Relaxed structures from a DFT study of Co substituting for Ni at the Σ11 (113)[1-10] symmetric tilt grain boundary in fluorite NiSi2

They can include metastable forms and reference structures, such as a clean host or a free molecule. Learned potentials proposed many of the starting structures, and made any amorphous part.

A periodic cell (CoNi31Si64), relaxed in r2SCAN:
96
Lattice="10.7722 0 0 0 10.7722 0 0 0 10.7722" pbc="T T T"
Si 1.352 1.346 1.343
Si 4.053 1.333 1.329
Si 6.716 1.331 1.329
Si 9.418 1.347 1.344
Si 1.345 4.041 1.343
Si 4.039 4.032 1.343
Si 6.73 4.033 1.345
Si 9.425 4.039 1.343
Si 1.345 6.731 1.343
Si 4.039 6.74 1.343
Si 6.73 6.739 1.343
Si 9.425 6.734 1.343
Si 1.352 9.428 1.344
Si 4.052 9.441 1.329
Si 6.716 9.442 1.329
Si 9.418 9.426 1.343
Ni 2.69 0.001 2.693
Ni 8.079 0 2.693
Ni 5.384 2.693 2.693
Ni 10.771 2.692 2.689
Ni 2.693 5.386 2.689
Ni 8.076 5.387 2.689
Ni 5.384 8.079 2.692
Ni 10.771 8.08 2.689
Si 1.346 1.348 4.038
Si 4.039 1.345 4.032
Si 6.731 1.347 4.032
Si 9.424 1.345 4.037
Si 1.346 4.038 4.036
Si 4.039 4.04 4.037
Si 6.73 4.038 4.036
Si 9.424 4.04 4.037
Si 1.347 6.735 4.037
Si 4.038 6.733 4.037
Si 6.731 6.735 4.037
Si 9.423 6.733 4.036
Si 1.345 9.426 4.037
Si 4.039 9.428 4.032
Si 6.73 9.426 4.031
Si 9.424 9.427 4.037
Ni 5.385 0 5.386
Ni 10.771 0 5.381
Ni 2.693 2.692 5.385
Ni 8.076 2.692 5.383
Ni -0.001 5.387 5.384
Ni 5.385 5.387 5.382
Ni 2.693 8.082 5.384
Ni 8.076 8.081 5.384
Si 1.344 1.345 6.729
Si 4.039 1.347 6.738
Si 6.731 1.346 6.737
Si 9.426 1.347 6.729
Si 1.346 4.04 6.732
Si 4.039 4.041 6.729
Si 6.731 4.042 6.729
Si 9.424 4.038 6.731
Si 1.346 6.734 6.731
Si 4.039 6.734 6.729
Si 6.731 6.731 6.729
Si 9.423 6.735 6.731
Si 1.344 9.428 6.73
Si 4.039 9.426 6.737
Si 6.731 9.428 6.738
Si 9.425 9.427 6.729
Ni 2.689 0 8.074
Ni 8.081 0.002 8.074
Ni 5.385 2.697 8.074
Ni 10.771 2.691 8.079
Ni 2.693 5.388 8.078
Ni 8.077 5.386 8.078
Ni 5.385 8.076 8.075
Ni 10.77 8.082 8.078
Si 1.352 1.346 9.425
Si 4.052 1.332 9.436
Si 6.717 1.334 9.437
Si 9.418 1.345 9.425
Si 1.345 4.039 9.423
Si 4.039 4.035 9.425
Si 6.731 4.032 9.425
Si 9.425 4.04 9.425
Si 1.345 6.735 9.424
Si 4.039 6.739 9.425
Si 6.731 6.74 9.425
Si 9.424 6.732 9.424
Si 1.351 9.426 9.424
Si 4.052 9.441 9.437
Si 6.717 9.44 9.436
Si 9.418 9.429 9.425
Ni -0.001 0 10.771
Co 5.384 0 10.767
Ni 2.69 2.696 10.77
Ni 8.08 2.695 10.771
Ni 5.385 5.386 10.771
Ni 10.771 5.386 10.769
Ni 2.689 8.078 10.77
Ni 8.08 8.078 10.77

A periodic cell (CoNi41Si84), relaxed in r2SCAN with the first 21 atoms held:
126
Lattice="5.7128 -6.3158 0 5.7128 6.3158 0 0 0 23.3645" pbc="T T T"
Si 3.197 -3.366 0
Si 7.006 -3.366 0
Si 5.135 -1.866 0
Si 8.944 -1.866 0
Ni 1.745 0.496 0
Ni 5.553 0.496 0
Ni 9.362 0.496 0
Si 5.102 2.95 0
Si 7.039 4.45 0
Si 3.672 -0.09 1.33
Si 7.48 -0.09 1.33
Si 11.289 -0.09 1.33
Ni 3.865 -2.356 1.942
Ni 7.674 -2.356 1.942
Ni 5.769 3.96 1.942
Ni 3.865 -2.356 21.422
Ni 7.674 -2.356 21.422
Ni 5.769 3.96 21.422
Si 3.672 -0.09 22.034
Si 7.48 -0.09 22.034
Si 11.289 -0.09 22.034
Si 1.863 1.625 2.092
Si 5.671 1.625 2.094
Si 9.48 1.625 2.094
Si 5.742 -2.88 3.061
Si 3.838 3.436 3.061
Si 7.646 3.435 3.064
Ni 5.691 -5.231 3.351
Ni 3.785 1.085 3.351
Ni 7.594 1.084 3.351
Si 3.81 -1.185 3.864
Si 7.62 -1.187 3.87
Si 5.718 5.131 3.864
Si 1.888 0.535 4.573
Si 5.697 0.535 4.576
Si 9.506 0.535 4.575
Ni 1.913 -1.72 5.142
Ni 5.718 -1.716 5.133
Ni 9.534 -1.716 5.133
Si 5.704 -4.02 5.356
Si 3.792 2.295 5.357
Si 7.604 2.285 5.36
Si 3.824 -2.285 6.329
Si 7.627 -2.267 6.344
Si 5.716 4.031 6.328
Ni 1.891 1.721 6.541
Ni 5.697 1.72 6.54
Ni 9.512 1.721 6.538
Si 1.915 -0.536 7.112
Si 5.745 -0.545 7.124
Si 9.513 -0.542 7.123
Si 5.705 -5.135 7.817
Si 3.803 1.177 7.814
Si 7.612 1.164 7.83
Ni 3.823 -1.093 8.33
Co 7.636 -1.083 8.33
Ni 5.733 5.225 8.329
Si 3.774 -3.442 8.617
Si 7.584 -3.408 8.626
Si 5.676 2.877 8.616
Si 1.938 -1.617 9.589
Si 5.769 -1.627 9.573
Si 9.533 -1.632 9.567
Ni 5.646 -3.974 9.74
Ni 3.752 2.336 9.737
Ni 7.553 2.371 9.739
Si 0.108 0.078 10.348
Si 3.935 0.073 10.35
Si 7.727 0.084 10.32
Si 4.366 -4.455 11.674
Si 6.302 -2.945 11.675
Ni 2.042 -0.493 11.684
Ni 5.848 -0.499 11.686
Ni 9.655 -0.501 11.677
Si 2.463 1.865 11.666
Si 6.274 1.862 11.66
Si 4.394 3.372 11.673
Si 8.208 3.373 11.682
Si 0.112 0.088 13.008
Si 3.924 0.089 13.012
Si 7.732 0.085 12.999
Ni 5.642 -3.96 13.622
Ni 3.739 2.356 13.621
Ni 7.545 2.351 13.62
Si 1.931 -1.626 13.77
Si 5.737 -1.625 13.772
Si 9.549 -1.624 13.768
Si 3.764 -3.437 14.742
Si 7.574 -3.436 14.742
Si 5.67 2.879 14.742
Ni 3.815 -1.086 15.032
Ni 7.627 -1.086 15.027
Ni 5.723 5.231 15.03
Si 5.698 -5.132 15.543
Si 3.793 1.184 15.542
Si 7.602 1.182 15.541
Si 5.715 -0.535 16.249
Si 9.524 -0.535 16.249
Si 1.906 -0.534 16.252
Ni 1.883 1.718 16.824
Ni 5.691 1.716 16.823
Ni 9.5 1.716 16.823
Si 3.812 -2.29 17.034
Si 7.622 -2.289 17.032
Si 5.718 4.026 17.032
Si 5.692 -4.027 18.011
Si 3.788 2.288 18.011
Si 7.596 2.288 18.011
Ni 1.909 -1.719 18.221
Ni 5.718 -1.717 18.22
Ni 9.527 -1.718 18.22
Si 1.886 0.533 18.793
Si 5.694 0.534 18.793
Si 9.503 0.534 18.793
Si 3.808 -1.185 19.5
Si 7.616 -1.185 19.499
Si 5.712 5.131 19.5
Ni 5.688 -5.231 20.015
Ni 3.783 1.084 20.015
Ni 7.592 1.084 20.015
Si 5.741 -2.88 20.301
Si 3.837 3.436 20.301
Si 7.645 3.436 20.301
Si 1.86 1.625 21.274
Si 5.669 1.625 21.274
Si 9.477 1.625 21.274

A periodic cell (CoNi41Si84), relaxed in r2SCAN with the first 21 atoms held:
126
Lattice="5.7128 -6.3158 0 5.7128 6.3158 0 0 0 23.3645" pbc="T T T"
Si 3.197 -3.366 0
Si 7.006 -3.366 0
Si 5.135 -1.866 0
Si 8.944 -1.866 0
Ni 1.745 0.496 0
Ni 5.553 0.496 0
Ni 9.362 0.496 0
Si 5.102 2.95 0
Si 7.039 4.45 0
Si 3.672 -0.09 1.33
Si 7.48 -0.09 1.33
Si 11.289 -0.09 1.33
Ni 3.865 -2.356 1.942
Ni 7.674 -2.356 1.942
Ni 5.769 3.96 1.942
Ni 3.865 -2.356 21.422
Ni 7.674 -2.356 21.422
Ni 5.769 3.96 21.422
Si 3.672 -0.09 22.034
Si 7.48 -0.09 22.034
Si 11.289 -0.09 22.034
Si 1.862 1.624 2.091
Si 5.67 1.624 2.091
Si 9.479 1.624 2.092
Si 5.741 -2.879 3.063
Si 3.837 3.437 3.063
Si 7.646 3.436 3.062
Ni 5.69 -5.232 3.351
Ni 3.785 1.084 3.351
Ni 7.593 1.084 3.35
Si 3.811 -1.186 3.864
Si 7.618 -1.186 3.865
Si 5.715 5.13 3.865
Si 1.888 0.536 4.572
Si 5.696 0.535 4.572
Si 9.505 0.535 4.572
Ni 1.913 -1.717 5.141
Ni 5.719 -1.717 5.144
Ni 9.528 -1.716 5.144
Si 5.697 -4.027 5.356
Si 3.792 2.291 5.354
Si 7.601 2.289 5.355
Si 3.815 -2.287 6.332
Si 7.623 -2.284 6.334
Si 5.721 4.028 6.328
Ni 1.889 1.72 6.543
Ni 5.696 1.719 6.54
Ni 9.505 1.718 6.541
Si 1.914 -0.533 7.112
Si 5.72 -0.533 7.116
Si 9.527 -0.535 7.12
Si 5.702 -5.131 7.824
Si 3.799 1.186 7.821
Si 7.605 1.188 7.825
Ni 3.821 -1.085 8.335
Ni 7.63 -1.078 8.334
Ni 5.728 5.232 8.322
Si 3.769 -3.435 8.622
Si 7.582 -3.427 8.626
Si 5.671 2.889 8.621
Si 1.928 -1.615 9.595
Si 5.75 -1.618 9.599
Si 9.554 -1.607 9.61
Ni 5.646 -3.959 9.737
Ni 3.748 2.359 9.739
Ni 7.548 2.363 9.739
Si 0.097 0.074 10.364
Si 3.932 0.092 10.354
Si 7.769 0.088 10.373
Si 4.349 -4.479 11.683
Si 6.291 -2.961 11.682
Ni 2.055 -0.495 11.682
Ni 5.853 -0.485 11.683
Co 9.671 -0.512 11.683
Si 2.468 1.868 11.683
Si 6.26 1.875 11.683
Si 4.391 3.405 11.683
Si 8.209 3.372 11.682
Si 0.096 0.073 13.004
Si 3.931 0.091 13.014
Si 7.769 0.087 12.994
Ni 5.649 -3.962 13.629
Ni 3.75 2.356 13.626
Ni 7.55 2.361 13.626
Si 1.93 -1.617 13.77
Si 5.751 -1.62 13.767
Si 9.555 -1.61 13.756
Si 3.771 -3.437 14.744
Si 7.584 -3.428 14.74
Si 5.673 2.887 14.745
Ni 3.822 -1.088 15.03
Ni 7.63 -1.08 15.03
Ni 5.729 5.229 15.043
Si 5.704 -5.134 15.542
Si 3.801 1.183 15.545
Si 7.608 1.185 15.541
Si 5.72 -0.534 16.249
Si 9.528 -0.535 16.245
Si 1.915 -0.535 16.253
Ni 1.889 1.719 16.823
Ni 5.697 1.718 16.826
Ni 9.505 1.716 16.825
Si 3.817 -2.29 17.033
Si 7.625 -2.286 17.032
Si 5.722 4.026 17.038
Si 5.698 -4.027 18.009
Si 3.793 2.291 18.011
Si 7.601 2.289 18.011
Ni 1.915 -1.717 18.225
Ni 5.721 -1.718 18.221
Ni 9.529 -1.716 18.221
Si 1.889 0.534 18.792
Si 5.697 0.533 18.793
Si 9.506 0.534 18.793
Si 3.812 -1.184 19.501
Si 7.619 -1.185 19.499
Si 5.715 5.131 19.499
Ni 5.691 -5.231 20.015
Ni 3.786 1.085 20.015
Ni 7.594 1.085 20.016
Si 5.742 -2.88 20.301
Si 3.837 3.436 20.301
Si 7.646 3.436 20.302
Si 1.862 1.625 21.274
Si 5.67 1.625 21.273
Si 9.479 1.625 21.273

A periodic cell (CoNi41Si84), relaxed in r2SCAN with the first 21 atoms held:
126
Lattice="5.7128 -6.3158 0 5.7128 6.3158 0 0 0 23.3645" pbc="T T T"
Si 3.197 -3.366 0
Si 7.006 -3.366 0
Si 5.135 -1.866 0
Si 8.944 -1.866 0
Ni 1.745 0.496 0
Ni 5.553 0.496 0
Ni 9.362 0.496 0
Si 5.102 2.95 0
Si 7.039 4.45 0
Si 3.672 -0.09 1.33
Si 7.48 -0.09 1.33
Si 11.289 -0.09 1.33
Ni 3.865 -2.356 1.942
Ni 7.674 -2.356 1.942
Ni 5.769 3.96 1.942
Ni 3.865 -2.356 21.422
Ni 7.674 -2.356 21.422
Ni 5.769 3.96 21.422
Si 3.672 -0.09 22.034
Si 7.48 -0.09 22.034
Si 11.289 -0.09 22.034
Si 1.864 1.624 2.091
Si 5.671 1.624 2.091
Si 9.482 1.624 2.09
Si 5.742 -2.879 3.062
Si 3.838 3.438 3.065
Si 7.647 3.438 3.062
Ni 5.692 -5.231 3.35
Ni 7.596 1.084 3.346
Ni 3.786 1.085 3.352
Si 3.812 -1.184 3.863
Si 7.621 -1.186 3.866
Si 5.716 5.131 3.866
Si 1.889 0.538 4.573
Si 5.7 0.536 4.568
Si 9.507 0.535 4.568
Ni 1.915 -1.715 5.143
Ni 5.721 -1.716 5.141
Ni 9.53 -1.714 5.144
Si 7.607 2.29 5.35
Si 5.702 -4.025 5.355
Si 3.797 2.291 5.36
Si 3.819 -2.291 6.327
Si 7.626 -2.286 6.336
Si 5.723 4.031 6.333
Ni 1.892 1.725 6.541
Ni 5.706 1.722 6.531
Ni 9.51 1.715 6.537
Si 1.923 -0.525 7.112
Si 5.717 -0.529 7.111
Si 9.532 -0.536 7.121
Si 5.714 -5.121 7.82
Si 3.807 1.191 7.831
Si 7.606 1.19 7.815
Ni 3.825 -1.096 8.327
Ni 7.621 -1.077 8.326
Ni 5.739 5.244 8.327
Si 3.776 -3.439 8.615
Si 7.615 -3.438 8.647
Si 5.668 2.886 8.622
Si 1.937 -1.624 9.586
Si 5.745 -1.626 9.591
Si 9.55 -1.642 9.573
Ni 5.648 -3.958 9.742
Co 3.769 2.371 9.724
Ni 7.561 2.353 9.737
Si 3.934 0.118 10.33
Si 7.74 0.083 10.349
Si 0.119 0.087 10.352
Si 2.477 1.878 11.604
Si 4.36 -4.445 11.678
Si 6.304 -2.951 11.691
Ni 2.042 -0.498 11.675
Ni 5.858 -0.504 11.682
Ni 9.662 -0.488 11.675
Si 6.262 1.857 11.675
Si 4.399 3.367 11.667
Si 8.193 3.374 11.682
Si 0.118 0.093 13.008
Si 3.92 0.093 12.994
Si 7.736 0.088 13.01
Ni 5.635 -3.96 13.631
Ni 3.736 2.353 13.614
Ni 7.548 2.353 13.629
Si 1.93 -1.623 13.768
Si 5.738 -1.622 13.772
Si 9.55 -1.629 13.756
Si 3.762 -3.434 14.749
Si 7.574 -3.438 14.74
Si 5.665 2.878 14.743
Ni 3.816 -1.081 15.026
Ni 7.629 -1.087 15.028
Ni 5.72 5.229 15.025
Si 5.695 -5.134 15.547
Si 3.791 1.187 15.539
Si 7.603 1.182 15.547
Si 1.905 -0.534 16.248
Si 5.716 -0.535 16.247
Si 9.524 -0.535 16.249
Ni 1.881 1.716 16.825
Ni 5.69 1.716 16.825
Ni 9.499 1.717 16.829
Si 3.812 -2.287 17.032
Si 7.622 -2.29 17.031
Si 5.717 4.026 17.031
Si 5.692 -4.027 18.013
Si 3.787 2.288 18.01
Si 7.595 2.288 18.013
Ni 1.909 -1.717 18.219
Ni 5.718 -1.717 18.218
Ni 9.527 -1.718 18.22
Si 1.885 0.534 18.794
Si 5.694 0.534 18.794
Si 9.502 0.533 18.796
Si 3.807 -1.185 19.499
Si 7.616 -1.185 19.499
Si 5.712 5.131 19.5
Ni 5.688 -5.231 20.017
Ni 3.783 1.084 20.015
Ni 7.591 1.084 20.017
Si 5.741 -2.879 20.3
Si 3.837 3.436 20.301
Si 7.645 3.436 20.301
Si 1.86 1.624 21.274
Si 5.668 1.625 21.274
Si 9.477 1.625 21.274

A slab (CoNi41Si84), relaxed in r2SCAN with the first 21 atoms held:
126
Lattice="5.7128 -6.3158 0 5.7128 6.3158 0 0 0 35.05" pbc="T T F"
Ni 3.911 -2.376 16.39
Ni 7.72 -2.376 16.39
Ni 5.816 3.94 16.39
Si 3.719 -0.104 16.989
Si 7.528 -0.104 16.989
Si 5.624 6.212 16.989
Si 3.239 -3.394 18.323
Si 7.047 -3.394 18.323
Si 5.179 -1.893 18.329
Si 8.988 -1.893 18.329
Ni 1.791 0.472 18.328
Ni 5.599 0.472 18.328
Ni 9.408 0.472 18.328
Si 5.143 2.922 18.323
Si 7.084 4.423 18.329
Si 3.718 -0.099 19.673
Si 7.527 -0.099 19.673
Si 5.623 6.217 19.673
Ni 3.9 -2.373 20.252
Ni 7.709 -2.373 20.252
Ni 5.804 3.943 20.252
Si 5.758 -2.821 6.514
Si 3.84 3.495 6.514
Si 7.656 3.492 6.502
Ni 1.944 -0.488 6.913
Ni 5.766 -0.491 6.912
Ni 9.545 -0.491 6.914
Si 1.938 1.864 7.11
Si 5.753 1.862 7.102
Si 9.548 1.862 7.102
Si 5.742 -6.249 7.945
Si 3.859 0.066 7.946
Si 7.656 0.062 8.002
Ni 5.743 -3.973 8.576
Ni 3.848 2.342 8.577
Ni 7.652 2.362 8.582
Si 1.94 -1.662 8.816
Si 5.776 -1.667 8.832
Si 9.53 -1.668 8.833
Si 3.844 -3.416 9.698
Si 7.652 -3.392 9.699
Si 5.747 2.9 9.698
Ni 3.845 -1.098 10.038
Ni 5.75 5.218 10.038
Co 7.655 -1.098 10.058
Si 5.739 -5.15 10.492
Si 7.646 1.146 10.489
Si 3.838 1.166 10.492
Si 1.941 -0.559 11.232
Si 5.768 -0.562 11.228
Si 9.541 -0.561 11.228
Ni 1.93 1.716 11.749
Ni 5.734 1.725 11.751
Ni 9.553 1.726 11.751
Si 3.857 -2.284 12.03
Si 7.657 -2.275 12.02
Si 5.746 4.031 12.03
Si 5.745 -4.027 12.955
Si 3.83 2.289 12.954
Si 7.644 2.277 12.951
Ni 1.945 -1.733 13.214
Ni 5.751 -1.727 13.226
Ni 9.565 -1.727 13.226
Si 1.93 0.528 13.731
Si 5.739 0.53 13.727
Si 9.547 0.53 13.727
Si 3.843 -1.197 14.478
Si 7.654 -1.198 14.475
Si 5.752 5.118 14.479
Ni 5.733 -5.241 14.96
Ni 3.828 1.075 14.96
Ni 7.637 1.074 14.962
Si 5.787 -2.896 15.272
Si 3.883 3.421 15.272
Si 7.691 3.42 15.268
Si 1.904 1.609 16.23
Si 5.712 1.608 16.23
Si 9.521 1.608 16.23
Si 1.895 1.614 20.426
Si 5.703 1.614 20.426
Si 9.512 1.614 20.426
Si 5.775 -2.888 21.382
Si 3.871 3.427 21.382
Si 7.679 3.427 21.382
Ni 5.723 -5.226 21.7
Ni 3.819 1.089 21.7
Ni 7.627 1.089 21.7
Si 3.832 -1.188 22.165
Si 7.641 -1.188 22.165
Si 5.736 5.128 22.165
Si 1.921 0.548 22.94
Si 5.729 0.548 22.939
Si 9.538 0.548 22.939
Ni 1.93 -1.716 23.414
Ni 5.738 -1.716 23.414
Ni 9.547 -1.716 23.414
Si 5.726 -4.016 23.712
Si 3.822 2.3 23.712
Si 7.631 2.3 23.712
Si 3.834 -2.265 24.616
Si 7.642 -2.265 24.616
Si 5.738 4.051 24.616
Ni 1.918 1.76 24.918
Ni 5.726 1.759 24.918
Ni 9.535 1.76 24.918
Si 1.93 -0.529 25.398
Si 5.738 -0.529 25.398
Si 9.547 -0.529 25.398
Si 5.728 -5.104 26.185
Si 3.824 1.212 26.185
Si 7.632 1.212 26.185
Ni 3.834 -1.062 26.528
Ni 7.643 -1.062 26.528
Ni 5.739 5.254 26.528
Si 3.832 -3.353 27.045
Si 7.64 -3.353 27.045
Si 5.736 2.963 27.045
Si 1.925 -1.544 27.978
Si 5.734 -1.544 27.978
Si 9.542 -1.545 27.978
Ni 5.735 -3.907 28.075
Ni 3.831 2.408 28.075
Ni 7.64 2.409 28.075
Si 5.739 -6.203 28.563
Si 3.834 0.113 28.563
Si 7.643 0.113 28.562

A slab (CoNi41Si84), relaxed in r2SCAN with the first 21 atoms held:
126
Lattice="5.7128 -6.3158 0 5.7128 6.3158 0 0 0 35.05" pbc="T T F"
Ni 3.911 -2.376 16.39
Ni 7.72 -2.376 16.39
Ni 5.816 3.94 16.39
Si 3.719 -0.104 16.989
Si 7.528 -0.104 16.989
Si 5.624 6.212 16.989
Si 3.239 -3.394 18.323
Si 7.047 -3.394 18.323
Si 5.179 -1.893 18.329
Si 8.988 -1.893 18.329
Ni 1.791 0.472 18.328
Ni 5.599 0.472 18.328
Ni 9.408 0.472 18.328
Si 5.143 2.922 18.323
Si 7.084 4.423 18.329
Si 3.718 -0.099 19.673
Si 7.527 -0.099 19.673
Si 5.623 6.217 19.673
Ni 3.9 -2.373 20.252
Ni 7.709 -2.373 20.252
Ni 5.804 3.943 20.252
Si 5.77 -2.834 6.508
Si 3.85 3.519 6.526
Si 7.638 3.483 6.507
Ni 1.946 -0.496 6.91
Ni 5.751 -0.496 6.911
Ni 9.561 -0.471 6.914
Si 1.946 1.858 7.137
Si 5.742 1.859 7.136
Si 9.555 1.881 7.08
Si 5.756 -6.237 7.948
Si 3.849 0.122 7.95
Si 7.655 0.079 7.949
Ni 5.741 -3.964 8.589
Co 3.845 2.366 8.575
Ni 7.659 2.352 8.588
Si 1.94 -1.667 8.814
Si 5.752 -1.668 8.814
Si 9.558 -1.677 8.816
Si 3.844 -3.412 9.702
Si 7.677 -3.415 9.684
Si 5.724 2.9 9.684
Ni 3.847 -1.097 10.038
Ni 7.65 -1.087 10.044
Ni 5.758 5.228 10.044
Si 5.746 -5.142 10.497
Si 3.838 1.185 10.466
Si 7.642 1.174 10.496
Si 9.56 -0.556 11.23
Si 1.95 -0.547 11.231
Si 5.744 -0.547 11.232
Ni 1.93 1.722 11.754
Ni 5.741 1.722 11.755
Ni 9.549 1.717 11.755
Si 3.85 -2.29 12.029
Si 7.659 -2.289 12.025
Si 5.755 4.027 12.025
Si 5.741 -4.034 12.96
Si 3.836 2.282 12.952
Si 7.644 2.282 12.96
Ni 1.947 -1.727 13.213
Ni 5.754 -1.727 13.213
Ni 9.564 -1.727 13.215
Si 1.931 0.531 13.734
Si 5.74 0.531 13.734
Si 9.549 0.529 13.736
Si 3.847 -1.197 14.477
Si 7.656 -1.199 14.476
Si 5.751 5.117 14.476
Ni 5.734 -5.242 14.965
Ni 3.83 1.075 14.961
Ni 7.638 1.074 14.964
Si 5.787 -2.894 15.27
Si 3.883 3.421 15.269
Si 7.691 3.422 15.27
Si 1.906 1.608 16.232
Si 5.713 1.608 16.232
Si 9.522 1.607 16.233
Si 1.895 1.614 20.426
Si 5.704 1.614 20.426
Si 9.512 1.613 20.427
Si 5.775 -2.888 21.382
Si 3.87 3.427 21.382
Si 7.679 3.427 21.382
Ni 5.723 -5.227 21.7
Ni 3.819 1.089 21.7
Ni 7.628 1.089 21.7
Si 3.832 -1.188 22.165
Si 7.641 -1.188 22.165
Si 5.736 5.128 22.165
Si 1.921 0.548 22.94
Si 5.73 0.548 22.94
Si 9.538 0.548 22.939
Ni 1.93 -1.716 23.414
Ni 5.738 -1.716 23.414
Ni 9.547 -1.716 23.414
Si 5.726 -4.016 23.712
Si 3.822 2.3 23.712
Si 7.631 2.3 23.712
Si 3.834 -2.265 24.616
Si 7.642 -2.265 24.616
Si 5.738 4.051 24.616
Ni 1.918 1.76 24.918
Ni 5.726 1.76 24.918
Ni 9.535 1.76 24.918
Si 1.93 -0.529 25.398
Si 5.739 -0.529 25.398
Si 9.547 -0.529 25.398
Si 5.728 -5.104 26.185
Si 3.824 1.212 26.185
Si 7.632 1.212 26.185
Ni 3.834 -1.062 26.528
Ni 7.643 -1.062 26.528
Ni 5.739 5.254 26.528
Si 3.832 -3.353 27.045
Si 7.641 -3.353 27.045
Si 5.736 2.963 27.045
Si 1.925 -1.544 27.978
Si 5.734 -1.544 27.978
Si 9.543 -1.544 27.978
Ni 5.736 -3.907 28.075
Ni 3.831 2.409 28.075
Ni 7.64 2.409 28.075
Si 5.739 -6.203 28.563
Si 3.835 0.113 28.563
Si 7.644 0.113 28.562

A slab (CoNi41Si84), relaxed in r2SCAN with the first 21 atoms held:
126
Lattice="5.7128 -6.3158 0 5.7128 6.3158 0 0 0 35.05" pbc="T T F"
Ni 3.911 -2.376 16.39
Ni 7.72 -2.376 16.39
Ni 5.816 3.94 16.39
Si 3.719 -0.104 16.989
Si 7.528 -0.104 16.989
Si 5.624 6.212 16.989
Si 3.239 -3.394 18.323
Si 7.047 -3.394 18.323
Si 5.179 -1.893 18.329
Si 8.988 -1.893 18.329
Ni 1.791 0.472 18.328
Ni 5.599 0.472 18.328
Ni 9.408 0.472 18.328
Si 5.143 2.922 18.323
Si 7.084 4.423 18.329
Si 3.718 -0.099 19.673
Si 7.527 -0.099 19.673
Si 5.623 6.217 19.673
Ni 3.9 -2.373 20.252
Ni 7.709 -2.373 20.252
Ni 5.804 3.943 20.252
Si 5.752 -2.813 6.496
Si 3.848 3.502 6.496
Si 7.657 3.502 6.496
Ni 1.944 -0.481 6.909
Ni 5.753 -0.481 6.909
Ni 9.561 -0.481 6.909
Si 1.938 1.876 7.084
Si 5.747 1.876 7.084
Si 9.555 1.876 7.084
Si 5.753 -6.228 7.939
Si 3.849 0.088 7.939
Si 7.658 0.088 7.939
Ni 5.748 -3.956 8.576
Ni 3.844 2.36 8.576
Ni 7.652 2.36 8.576
Si 1.941 -1.659 8.811
Si 5.75 -1.659 8.811
Si 9.558 -1.659 8.811
Si 3.843 -3.404 9.695
Si 7.652 -3.404 9.695
Si 5.748 2.912 9.695
Ni 3.846 -1.088 10.037
Ni 7.655 -1.088 10.038
Ni 5.751 5.228 10.037
Si 5.743 -5.141 10.489
Si 3.839 1.175 10.489
Si 7.647 1.175 10.489
Si 1.942 -0.55 11.232
Si 5.75 -0.55 11.232
Si 9.559 -0.55 11.232
Ni 1.932 1.725 11.746
Ni 5.74 1.725 11.746
Ni 9.549 1.725 11.746
Si 3.851 -2.285 12.031
Si 7.659 -2.285 12.031
Si 5.755 4.031 12.031
Si 5.741 -4.031 12.957
Si 3.836 2.285 12.957
Si 7.645 2.285 12.957
Ni 1.946 -1.724 13.212
Ni 5.755 -1.724 13.212
Ni 9.564 -1.724 13.212
Si 1.933 0.534 13.733
Si 5.741 0.534 13.733
Si 9.55 0.534 13.733
Si 3.847 -1.197 14.479
Si 7.656 -1.197 14.479
Si 5.752 5.119 14.479
Ni 5.735 -5.239 14.96
Ni 3.83 1.077 14.96
Ni 7.639 1.076 14.96
Si 5.787 -2.892 15.27
Si 3.883 3.424 15.27
Si 7.692 3.423 15.27
Si 1.905 1.608 16.233
Si 5.714 1.608 16.233
Si 9.523 1.608 16.233
Si 1.895 1.615 20.428
Si 5.703 1.614 20.43
Si 9.512 1.614 20.43
Si 5.775 -2.891 21.383
Si 3.87 3.425 21.383
Si 7.679 3.422 21.379
Ni 5.724 -5.227 21.699
Ni 3.817 1.089 21.7
Ni 7.627 1.086 21.698
Si 3.833 -1.187 22.163
Si 7.641 -1.19 22.17
Si 5.735 5.129 22.163
Si 1.92 0.547 22.945
Si 5.728 0.546 22.944
Si 9.538 0.546 22.944
Ni 1.929 -1.723 23.403
Ni 5.738 -1.717 23.407
Ni 9.547 -1.718 23.407
Si 5.733 -4.011 23.714
Si 3.817 2.305 23.715
Si 7.631 2.294 23.714
Si 3.836 -2.268 24.606
Si 7.642 -2.247 24.643
Si 5.734 4.047 24.606
Ni 1.918 1.76 24.922
Ni 5.723 1.757 24.913
Ni 9.54 1.758 24.913
Si 1.931 -0.531 25.388
Si 5.765 -0.543 25.411
Si 9.523 -0.543 25.411
Si 5.726 -5.113 26.182
Si 3.825 1.203 26.182
Si 7.633 1.196 26.184
Ni 3.826 -1.071 26.509
Co 7.645 -1.056 26.544
Ni 5.75 5.244 26.509
Si 3.833 -3.361 27.032
Si 5.736 2.955 27.032
Si 7.641 -3.323 27.056
Si 5.733 -1.569 27.926
Si 9.547 -1.569 27.926
Si 1.926 -1.532 27.984
Ni 5.727 -3.93 28.078
Ni 3.84 2.385 28.079
Ni 7.64 2.43 28.072
Si 7.645 0.143 28.525
Si 5.713 -6.23 28.552
Si 3.861 0.084 28.553
